Calculated properties

Q: What does r2SCAN ΔSCF give for a Ti atom (bonded to 1 O at 2.04 Å, 1 C at 2.07 Å and 4 N at 2.08 to 2.26 Å; bonded to the added C; in the electrode's outer plane) at C on N's site (in the electrode's outer plane) in a stack of TiN(001)/m-HfO$_{2}$(010)/TiN(001) stack (remark: atoms' shifts narrowly missed their lab check; one small model of the interface; the stack has a lower, rebuilt form)?
A: The core-level Ti 2p3/2 binding energy (from the Fermi level, calibrated to one measured line) is 455.53 eV and the core-level Ti 2p binding-energy shift (relative to the mean line inside the electrode without the defect) is 0.43 eV.

Q: What does r2SCAN ΔSCF on r2SCAN+rVV10 geometries give for a surface Ti atom (bonded to H and 9 Ti; level with the adsorbate-free surface's top heavy atom; one of 2 alike) beside the adsorbed product of the step NH3 → NH2* + H* (NH3 dissociates at a bond to H) on Ti(0001) (clean surface) (coverage 0.84 per nm²) (remark: its lab check passed, but had no case like this; the product may have lower forms)?
A: The core-level Ti 2p3/2 binding energy (from the Fermi level, calibrated to one measured line) is 453.72 eV, the core-level Ti 2p3/2 binding-energy shift (relative to the substrate's own line) is -0.01 eV, the initial-state part of the Ti 2p3/2 shift (relative to the substrate's own line) is 0.14 eV and the final-state (screening) part of the Ti 2p3/2 shift (relative to the substrate's own line) is -0.15 eV.

Task: estimate the HSE06 ΔSCF on r2SCAN+rVV10 geometries result for a surface Ti atom (bonded to 5 O, and to Cl of the adsorbate; 1.0 Å below the adsorbate-free surface's top heavy atom) beside reacted SiMe3Cl (split into C3H9Si (on O) and Cl (on Ti)) on bare r-TiO$_{2}$(110) (rutile phase) (coverage 0.87 per nm²) (remark: its lab check passed, but had no case like this; its calibration, in a metal, may not carry over; other products may be lower; less sure, as electrons probably drifted into a level that the hole pulls down; less sure for a transition metal in a compound).
Answer: core-level Ti 2p3/2 binding energy (from the vacuum level of the adsorbate-free surface, calibrated to one measured line) 464.24 eV

Q: What does RPBE ΔSCF on r2SCAN+rVV10 geometries give for a surface Ti atom (bonded to 8 Si, and to Br of the adsorbate; 0.1 Å above the adsorbate-free surface's top heavy atom; one of 2 alike) beside reacted Br2 (split into 2 × Br (on Ti)) on pristine C54 TiSi$_{2}$(001) (coverage 0.64 per nm²) (remark: its lab check passed, but had no case like this; the thin slab distorts; the surface is metastable, as it has a lower form; its calibration, in a metal, may not carry over; other products may be lower)?
A: The core-level Ti 2p3/2 binding energy (from the Fermi level, calibrated to one measured line) is 454.21 eV.

Q: What does r2SCAN ΔSCF on r2SCAN+rVV10 geometries give for a surface Ti atom (bonded to 5 N, and to C of the adsorbate; 0.1 Å above the adsorbate-free surface's top heavy atom) beside the adsorbed product of the step GaMe3 → GaMe2* + Me* on clean TiN(100) (coverage 0.86 per nm²) (remark: its lab check passed, but had no case like this; the program warned about the relaxation's electronic state; its calibration, in a metal, may not carry over; the product may have lower forms)?
A: The core-level Ti 2p3/2 binding energy (from the Fermi level, calibrated to one measured line) is 455.15 eV.

Task: estimate the r2SCAN ΔSCF result for a Ti atom (bonded to 2 O at 2.01 to 2.12 Å, 3 N at 2.07 to 2.16 Å and 1 Al at 2.88 Å; bonded to the added Al; in the electrode's outer plane that the polarization points towards) at Al on Zr's site (2.8 Å into the orthorhombic Hf0.5Zr0.5O2 from the electrode's outer plane that the polarization points towards) in a stack of orthorhombic Hf0.5Zr0.5O2 between TiN(111) electrodes (remark: atoms' shifts narrowly missed their lab check; one small model of the interface; the stack's own moments are left out).
Answer: core-level Ti 2p3/2 binding energy (from the Fermi level, calibrated to one measured line) 454.97 eV and core-level Ti 2p binding-energy shift (relative to the mean line inside the electrode without the defect) -0.14 eV

Task: estimate the r2SCAN ΔSCF on r2SCAN+rVV10 geometries result for a Ti atom (in Cl3Ti; bonded to 3 Cl, and to 3 Pt of the surface) of the adsorbed product of the step TiCl4 → TiCl3* + Cl* on bare Pt(111) (coverage 0.94 per nm²) (remark: its lab check passed, but had no case like this; the program warned about the relaxation's electronic state; its calibration, in a metal, may not carry over; the product may have lower forms; less sure for a transition metal in a compound).
Answer: core-level Ti 2p3/2 binding energy (from the Fermi level, calibrated to one measured line) 455.50 eV

Task: estimate the r2SCAN ΔSCF on r2SCAN+rVV10 geometries result for a Ti atom (in Br3Ti; bonded to 3 Br, and to 3 Ni and Si of the surface) of reacted TiBr4 (split into Br3Ti (on Ni and Si) and Br (on Si)) on pristine NiSi(010) in the Pnma setting with b as the smallest lattice parameter (coverage 0.89 per nm²) (remark: its lab check passed, but had no case like this; the thin slab distorts; the surface is metastable, as it has a lower form; its calibration, in a metal, may not carry over; other products may be lower; less sure for a transition metal in a compound).
Answer: core-level Ti 2p3/2 binding energy (from the Fermi level, calibrated to one measured line) 454.85 eV

Q: What does r2SCAN ΔSCF on r2SCAN+rVV10 geometries give for a Ti atom (bonded to 4 N, and to 2 O of the surface) of intact adsorbed Ti(NMe2)4 on Mo(110)-(2×1)-O (θ = 1/2, 3-fold hollow sites) (coverage 0.89 per nm²) (remark: its lab check passed, but had no case like this; its calibration, in a metal, may not carry over; at best metastable, as a reacted form is lower; less sure for a transition metal in a compound)?
A: The core-level Ti 2p3/2 binding energy (from the Fermi level, calibrated to one measured line) is 455.55 eV.